When NbRuCoPt (space group Pmmm, no. 47) ((001) biaxial strain, ε = +1.5%) is calculated with BEEF-vdW, the cell volume per atom is 15 Å^3/atom.